Relaxed structures from a DFT study of Sb on As's site at the As core of the 90° Shockley partial in GaAs (F-43m)

They can include metastable forms and reference structures, such as a clean host or a free molecule. Learned potentials proposed many of the starting structures, and made any amorphous part.

The defect in the dipole's cell (As287Ga288Sb), relaxed in r2SCAN:
576
Lattice="19.6274 -19.6999 0.0151 21.968 19.6999 -0.0305 0 0 16.0337" pbc="T T T"
As 24.884 -10.232 0.005
Ga 20.299 -9.432 0.006
Ga 27.188 -9.431 0
As 20.344 -6.974 0.016
As 27.215 -6.982 0.022
Ga 29.519 -6.195 0.044
Ga 22.664 -6.147 0.024
As 15.845 -3.686 0.001
As 22.803 -3.687 0.037
Ga 18.209 -2.874 0.02
Ga 25.131 -2.855 0.05
As 3.453 -0.413 0.045
As 18.555 -0.432 0.027
As 25.595 -0.419 0.009
Ga 7.898 0.397 0.041
Ga 20.883 0.411 0.034
Ga 28.022 0.412 0.045
As 21.138 2.862 0.019
As 28.182 2.863 0.003
As 14.352 2.988 -0.003
Ga 16.634 3.734 0.012
Ga 23.462 3.705 0.023
As 30.599 6.116 0.016
As 16.708 6.166 0.01
As 23.575 6.161 0.008
Ga 19 6.972 0
Ga 25.901 6.984 0.008
As 12.129 9.411 0.004
As 19.028 9.415 -0.014
As 25.942 9.445 -0.009
Ga 14.437 10.167 0.015
Ga 21.32 10.255 -0.018
Ga 28.266 10.274 -0.008
As 14.427 12.599 0.037
As 29.579 -3.733 0.052
Ga 30.569 3.627 0.063
Ga 31.899 -3.049 0.184
Ga 13.883 0.606 0.275
As 32.52 -0.656 0.586
Ga 11.637 0.6 1.301
As 34.811 -0.72 1.556
As 12.245 -3.569 1.844
Ga 12.183 -6.05 1.933
Ga 35.161 -3.128 1.91
Ga 39.306 0.426 1.892
As 10.961 2.922 1.893
Ga 34.089 3.633 1.871
As 34.094 6.116 1.95
As 20.025 15.952 1.925
Ga 22.296 16.811 1.939
As 21.98 19.269 1.933
As 17.004 -16.82 1.956
Ga 19.302 -15.983 1.974
As 19.174 -13.529 1.994
As 26.044 -13.502 1.987
Ga 14.477 -12.738 1.987
Ga 21.481 -12.708 2
As 14.473 -10.257 1.993
As 21.453 -10.252 2.007
As 28.307 -10.25 2.002
Ga 30.611 -9.495 2.022
Ga 9.814 -9.381 2.011
Ga 16.81 -9.429 2.004
Ga 23.757 -9.419 2.014
As 30.61 -7.059 2.043
As 16.855 -6.962 2.017
As 23.802 -6.964 2.025
As 9.83 -6.891 2
Ga 19.196 -6.151 2.02
Ga 26.111 -6.144 2.03
As 5.023 -3.665 2.001
As 19.334 -3.692 2.035
Ga 21.678 -2.855 2.036
Ga 7.345 -2.789 2.045
Ga 14.691 -2.815 1.981
As 22.029 -0.41 2.031
Ga 4.643 0.426 2.042
Ga 17.502 0.399 2.046
Ga 24.408 0.422 2.018
As 4.235 2.875 1.978
As 17.712 2.855 2.015
As 24.631 2.877 2.015
Ga 20.012 3.689 2.02
Ga 26.988 3.685 2.021
Ga 6.49 3.756 1.951
Ga 13.204 3.808 1.973
As 20.124 6.143 2.008
As 13.265 6.226 2.007
As 27.077 6.153 2.005
Ga 8.701 7.015 1.95
Ga 15.572 6.96 2.014
Ga 22.429 6.984 2.009
Ga 29.42 6.969 2.016
As 15.586 9.392 2.02
As 22.47 9.442 1.993
As 29.456 9.451 1.994
Ga 17.878 10.202 1.991
Ga 24.782 10.276 1.992
As 17.853 12.643 1.964
As 24.76 12.736 1.974
Ga 20.129 13.501 1.962
Ga 27.078 13.575 1.981
Ga 32.92 -6.365 2.081
As 26.242 -3.684 2.054
Ga 28.56 -2.875 2.082
As 15.21 -0.406 2.065
As 31.696 2.834 2.12
As 32.92 -3.949 2.169
As 29.025 -0.433 2.151
As 7.026 -0.337 2.188
Ga 31.389 0.411 2.431
As 11.754 -0.366 3.631
Ga 35.782 0.236 3.675
As 38.151 -0.482 3.83
As 36.284 -3.851 3.946
Ga 11.194 -2.754 3.905
Ga 37.844 3.727 3.944
Ga 9.853 3.797 3.92
As 9.842 6.228 3.944
Ga 18.888 16.772 3.928
As 20.441 -16.822 3.987
Ga 22.734 -15.989 4.001
As 15.686 -13.527 3.99
As 22.625 -13.535 4.004
Ga 18.007 -12.701 3.998
Ga 24.917 -12.704 4.006
As 10.978 -10.258 4.008
As 24.888 -10.25 4.015
As 17.983 -10.248 4.004
Ga 13.303 -9.391 3.99
Ga 20.305 -9.43 4.011
Ga 27.185 -9.437 4.013
As 20.352 -6.975 4.018
As 27.212 -6.987 4.035
As 13.328 -6.902 3.973
Ga 15.687 -6.115 4.018
Ga 22.668 -6.14 4.026
Ga 8.674 -5.997 4.011
As 22.81 -3.685 4.035
As 15.787 -3.649 4.032
As 8.7 -3.491 4.014
Ga 3.785 -2.876 3.993
Ga 18.172 -2.858 4.028
As 3.437 -0.422 3.994
Ga 1.12 0.421 3.961
Ga 20.877 0.412 4.043
Sb 35.382 2.801 3.959
As 14.28 2.86 3.961
As 21.148 2.864 4.018
As 7.569 2.996 3.979
Ga 16.576 3.667 4.011
Ga 23.475 3.705 4.019
As 16.68 6.119 4.017
As 30.57 6.143 4.047
As 23.589 6.165 4.008
Ga 18.978 6.943 4.011
Ga 32.92 6.949 3.982
Ga 12.133 7.006 4.008
Ga 25.915 6.998 4.007
As 12.129 9.432 4.017
As 19.014 9.394 4
As 25.965 9.466 3.992
Ga 14.445 10.162 4.034
Ga 21.308 10.24 3.996
Ga 28.295 10.311 3.995
As 21.275 12.696 3.977
As 28.305 12.793 3.98
Ga 16.715 13.413 3.975
Ga 23.573 13.53 3.975
As 23.457 15.984 3.954
Ga 29.518 -6.218 4.055
As 29.583 -3.762 4.094
Ga 25.133 -2.849 4.053
As 18.529 -0.416 4.087
As 25.484 -0.403 4.06
Ga 14.053 0.387 4.052
Ga 27.832 0.441 4.103
As 28.118 2.883 4.06
Ga 30.494 3.675 4.114
As 14.438 12.585 4.064
Ga 31.891 -3.076 4.21
Ga 8.069 0.607 4.275
As 32.363 -0.667 4.576
Ga 10.306 0.595 5.321
As 34.681 -0.702 5.598
Ga 35.112 -3.107 5.937
Ga 39.236 0.407 5.872
As 10.935 2.918 5.902
As 21.962 19.279 5.931
As 16.986 -16.833 5.986
Ga 19.291 -15.996 6.001
As 19.163 -13.54 6.003
As 26.04 -13.505 6.022
Ga 14.46 -12.75 5.994
Ga 21.473 -12.715 6.01
As 14.464 -10.268 5.989
As 21.445 -10.258 6.016
As 28.305 -10.266 6.012
Ga 30.605 -9.499 6.036
Ga 9.812 -9.387 6.013
Ga 16.803 -9.444 6.005
Ga 23.75 -9.423 6.016
As 16.854 -6.98 6.007
As 23.791 -6.968 6.03
As 9.829 -6.898 6.012
Ga 19.192 -6.163 6.017
Ga 12.178 -6.055 5.997
Ga 26.099 -6.148 6.039
As 5 -3.697 5.99
As 19.327 -3.707 6.019
As 12.234 -3.569 5.998
Ga 21.665 -2.87 6.028
Ga 7.308 -2.81 5.996
As 21.991 -0.422 6.034
Ga 4.468 0.414 6.031
Ga 24.307 0.438 6.028
As 17.692 2.85 6.02
As 4.231 2.876 5.994
As 24.599 2.886 6.034
Ga 13.227 3.701 5.974
Ga 20.007 3.674 6.019
Ga 26.94 3.725 6.05
Ga 6.495 3.755 6.008
As 20.121 6.132 6.015
As 34.076 6.1 5.997
As 13.253 6.15 5.996
As 27.058 6.181 6.026
Ga 15.554 6.934 6.022
Ga 8.704 6.996 5.965
Ga 22.429 6.97 6.013
Ga 29.399 6.992 6.044
As 15.579 9.374 6.038
As 22.468 9.428 6
As 29.448 9.465 6.01
Ga 17.872 10.193 6.006
Ga 24.78 10.259 5.997
As 17.848 12.637 5.99
As 24.751 12.717 5.979
Ga 20.122 13.508 5.981
Ga 27.066 13.551 5.978
As 20.015 15.965 5.954
Ga 22.291 16.82 5.956
As 30.604 -7.071 6.058
Ga 32.913 -6.379 6.098
As 26.219 -3.689 6.062
Ga 28.529 -2.871 6.097
Ga 14.647 -2.789 6.058
As 6.748 -0.402 6.08
Ga 17.328 0.406 6.083
Ga 34.029 3.614 6.082
As 32.895 -3.968 6.199
As 28.912 -0.425 6.158
As 14.934 -0.341 6.202
As 31.639 2.81 6.163
Ga 31.284 0.378 6.475
As 10.199 -0.389 7.631
Ga 35.681 0.365 7.715
As 38.061 -0.448 7.83
Ga 10.82 -2.777 7.903
Ga 37.71 3.684 7.942
Ga 9.869 3.764 7.924
Ga 18.836 16.797 7.937
As 20.441 -16.829 8.002
Ga 22.729 -15.996 8.01
As 15.65 -13.557 7.996
As 22.621 -13.54 8.014
Ga 17.982 -12.726 8.004
Ga 24.903 -12.68 8.014
As 17.961 -10.265 8.013
As 10.968 -10.249 8.024
As 24.877 -10.238 8.022
Ga 13.307 -9.425 7.997
Ga 20.285 -9.444 8.018
Ga 27.18 -9.443 8.016
As 13.356 -6.951 7.979
As 20.327 -6.986 8.028
As 27.201 -6.996 8.04
Ga 22.645 -6.157 8.032
Ga 8.597 -6.112 8.018
Ga 15.707 -6.148 8.013
As 36.237 -3.831 7.972
As 8.506 -3.657 8.017
As 15.838 -3.693 8.014
As 22.766 -3.7 8.042
Ga 3.812 -2.865 8.005
Ga 18.2 -2.88 8.027
Ga 25.079 -2.861 8.047
As 18.538 -0.436 8.03
Ga 1.101 0.412 7.997
Ga 20.858 0.411 8.024
Ga 27.667 0.445 8.047
As 35.362 2.805 7.977
As 7.625 2.877 7.989
As 21.132 2.86 8.031
As 14.356 2.989 8.012
Ga 16.64 3.731 8.026
Ga 23.456 3.705 8.04
As 9.836 6.198 7.964
As 16.711 6.164 8.028
As 23.574 6.16 8.026
Ga 12.135 6.967 7.998
Ga 19.004 6.97 8.021
Ga 25.897 6.989 8.034
Ga 32.902 6.964 8.002
As 12.131 9.398 8.012
As 19.028 9.416 8.014
As 25.941 9.447 8.011
Ga 14.437 10.161 8.049
Ga 21.321 10.252 8.005
Ga 28.266 10.272 8.017
As 21.286 12.707 7.987
As 28.246 12.734 7.993
Ga 16.694 13.427 7.99
Ga 23.585 13.541 7.983
As 23.476 15.996 7.961
Ga 29.505 -6.229 8.061
As 29.559 -3.778 8.094
As 3.442 -0.416 8.068
As 25.358 -0.408 8.052
Ga 7.907 0.396 8.061
As 28.067 2.878 8.067
Ga 30.446 3.662 8.137
As 30.555 6.136 8.059
As 14.42 12.592 8.092
Ga 31.859 -3.074 8.23
Ga 13.893 0.605 8.291
As 32.255 -0.667 8.659
Ga 11.646 0.6 9.319
As 34.604 -0.622 9.646
Ga 12.183 -6.052 9.949
As 12.248 -3.57 9.861
Ga 39.187 0.413 9.867
As 10.966 2.921 9.91
As 19.999 15.976 9.945
As 21.901 19.269 9.927
As 16.949 -16.829 9.963
Ga 19.265 -15.996 9.99
As 19.155 -13.544 10.005
As 26.042 -13.508 10.002
Ga 14.45 -12.759 10.007
Ga 21.465 -12.723 10.013
As 14.459 -10.274 10.008
As 21.435 -10.268 10.021
As 28.305 -10.263 10.015
Ga 30.616 -9.524 10.03
Ga 9.81 -9.38 10.033
Ga 16.796 -9.444 10.02
Ga 23.738 -9.438 10.029
As 30.608 -7.097 10.047
As 16.842 -6.976 10.032
As 23.769 -6.987 10.037
As 9.83 -6.891 10.019
Ga 19.181 -6.163 10.035
Ga 26.073 -6.178 10.041
As 5.027 -3.666 10.017
As 19.309 -3.704 10.048
Ga 35.076 -3.034 9.959
Ga 21.644 -2.868 10.047
Ga 14.694 -2.816 9.999
As 28.689 -0.463 10.046
As 4.239 2.871 9.997
As 17.714 2.85 10.033
Ga 34.093 3.553 9.998
Ga 20.014 3.681 10.04
Ga 6.493 3.752 9.968
Ga 13.209 3.807 9.99
As 20.128 6.135 10.027
As 34.075 6.061 9.983
As 13.267 6.226 10.024
As 27.06 6.167 10.047
Ga 8.701 7.006 9.964
Ga 15.576 6.955 10.034
Ga 22.431 6.979 10.031
As 15.589 9.387 10.047
As 22.473 9.437 10.013
As 29.452 9.452 10.027
Ga 17.875 10.215 10.018
Ga 24.783 10.275 10.014
As 17.841 12.662 10.002
As 24.763 12.734 9.993
Ga 20.116 13.519 9.982
Ga 27.08 13.575 9.999
Ga 22.277 16.818 9.951
Ga 32.897 -6.335 10.126
As 26.159 -3.722 10.051
Ga 28.455 -2.923 10.076
Ga 7.349 -2.789 10.062
As 15.217 -0.407 10.085
As 21.922 -0.417 10.058
Ga 4.645 0.423 10.055
Ga 17.511 0.394 10.066
Ga 24.245 0.437 10.052
As 31.646 2.749 10.129
As 24.591 2.88 10.055
Ga 26.945 3.706 10.082
Ga 29.407 6.971 10.069
As 32.852 -3.905 10.248
As 7.028 -0.337 10.205
Ga 30.956 0.363 10.45
As 11.761 -0.366 11.651
As 38.064 -0.438 11.849
Ga 35.681 0.405 11.777
Ga 11.198 -2.754 11.923
Ga 1.094 0.417 11.944
Ga 37.736 3.689 11.942
Ga 9.858 3.798 11.938
Ga 18.848 16.812 11.941
As 20.424 -16.827 11.992
Ga 22.721 -15.999 12.012
As 15.665 -13.552 12.001
As 22.611 -13.549 12.017
Ga 17.991 -12.726 12.01
Ga 24.904 -12.726 12.02
As 10.976 -10.26 12.024
As 17.969 -10.267 12.019
As 24.863 -10.279 12.029
Ga 27.159 -9.483 12.025
Ga 13.303 -9.391 12.005
Ga 20.29 -9.447 12.026
As 20.332 -6.991 12.034
As 27.159 -7.049 12.043
As 13.328 -6.902 11.99
Ga 29.467 -6.338 12.048
Ga 22.645 -6.159 12.041
Ga 15.687 -6.117 12.036
Ga 8.675 -5.992 12.027
As 36.234 -3.773 11.978
As 22.765 -3.704 12.049
As 8.704 -3.488 12.031
Ga 3.783 -2.872 12.002
As 3.421 -0.42 11.993
Ga 27.627 0.406 12.029
As 35.396 2.846 11.952
As 14.28 2.86 11.98
As 7.574 2.997 11.996
Ga 16.578 3.66 12.03
As 16.683 6.112 12.035
As 9.844 6.229 11.961
As 23.585 6.165 12.038
Ga 18.98 6.938 12.027
Ga 32.926 6.946 12
Ga 12.135 7.006 12.027
Ga 25.908 7.004 12.043
As 12.13 9.433 12.038
As 19.018 9.388 12.013
As 25.963 9.471 12.02
Ga 21.308 10.243 12.011
Ga 28.293 10.317 12.021
As 21.276 12.701 11.986
As 28.306 12.797 12
Ga 16.69 13.47 12.001
Ga 23.573 13.535 11.987
As 23.455 15.989 11.959
As 29.454 -3.922 12.053
As 15.787 -3.652 12.053
Ga 18.171 -2.862 12.054
Ga 25.076 -2.876 12.056
As 18.517 -0.419 12.125
As 25.33 -0.422 12.061
Ga 14.059 0.386 12.072
Ga 20.859 0.41 12.1
As 28.123 2.834 12.078
As 21.138 2.86 12.051
Ga 30.547 3.605 12.14
Ga 23.459 3.705 12.057
As 30.583 6.097 12.079
Ga 14.444 10.168 12.053
As 14.433 12.596 12.085
Ga 31.669 -3.061 12.248
Ga 8.072 0.608 12.29
As 31.144 -0.656 12.763
Ga 10.307 0.596 13.337
As 34.798 -0.494 13.825
As 28.885 -0.611 13.868
Ga 39.259 0.418 13.865
As 10.935 2.919 13.921
As 20.016 15.978 13.946
As 21.979 19.283 13.929
As 16.951 -16.829 13.981
Ga 19.265 -16 13.999
As 19.157 -13.544 14.017
As 26.04 -13.504 14.038
Ga 14.503 -12.704 14.008
Ga 21.467 -12.725 14.025
As 21.434 -10.27 14.033
As 28.309 -10.262 14.029
As 14.486 -10.236 14.006
Ga 9.812 -9.381 14.025
Ga 16.82 -9.427 14.023
Ga 23.736 -9.444 14.033
As 16.864 -6.968 14.026
As 23.765 -6.994 14.046
As 9.828 -6.893 14.028
Ga 19.201 -6.156 14.04
Ga 12.18 -6.053 14.014
As 4.999 -3.691 14.002
As 19.336 -3.702 14.047
As 12.234 -3.568 14.017
Ga 28.439 -3.016 14.045
Ga 35.091 -2.961 13.972
Ga 7.307 -2.807 14.01
Ga 4.46 0.414 14.033
As 17.688 2.848 14.045
As 4.23 2.877 14.002
Ga 13.226 3.704 13.994
Ga 20.001 3.673 14.046
Ga 34.227 3.691 13.993
Ga 6.495 3.755 14.022
As 20.119 6.131 14.034
As 13.251 6.154 14.018
As 27.069 6.161 14.046
As 34.147 6.156 13.997
Ga 15.554 6.932 14.036
Ga 8.706 6.999 13.983
Ga 22.424 6.974 14.034
As 15.582 9.37 14.047
As 22.467 9.432 14.016
As 29.452 9.456 14.026
Ga 17.874 10.194 14.01
Ga 24.777 10.267 14.016
As 17.854 12.639 13.981
As 24.751 12.724 13.994
Ga 20.124 13.519 13.985
Ga 27.065 13.557 13.993
Ga 22.294 16.824 13.96
Ga 30.611 -9.488 14.058
As 30.608 -7.056 14.073
Ga 32.91 -6.316 14.094
Ga 26.07 -6.199 14.051
As 26.141 -3.752 14.066
Ga 21.675 -2.868 14.064
Ga 14.649 -2.789 14.079
As 6.744 -0.399 14.087
As 22.014 -0.422 14.087
Ga 17.326 0.404 14.118
Ga 24.343 0.432 14.102
As 31.902 2.824 14.145
As 24.612 2.881 14.062
Ga 26.963 3.697 14.055
Ga 29.412 6.978 14.056
As 32.885 -3.883 14.158
As 14.932 -0.341 14.226
Ga 32.586 0.441 14.38
As 10.192 -0.389 15.646
Ga 35.969 0.393 15.763
As 36.273 -3.848 15.928
Ga 10.816 -2.776 15.92
As 38.254 -0.444 15.903
Ga 9.867 3.767 15.941
As 20.437 -16.825 16.001
Ga 22.727 -15.994 16.018
As 15.681 -13.533 16.015
As 22.624 -13.537 16.029
Ga 18.005 -12.71 16.026
Ga 24.906 -12.676 16.031
As 10.978 -10.231 16.03
As 17.977 -10.25 16.032
Ga 13.318 -9.411 16.015
As 13.363 -6.94 15.997
Ga 8.595 -6.111 16.034
Ga 15.714 -6.14 16.033
As 8.502 -3.656 16.033
Ga 3.813 -2.862 16.018
Ga 1.117 0.418 16.004
As 35.437 2.824 15.958
As 7.622 2.879 16.005
Ga 37.752 3.709 15.977
As 9.835 6.203 15.983
Ga 12.132 6.977 16.019
Ga 32.93 6.987 15.996
As 21.288 12.709 15.992
As 28.244 12.736 16.006
Ga 16.711 13.415 15.979
Ga 23.586 13.545 15.997
As 23.478 15.999 15.971
Ga 18.873 16.786 15.954
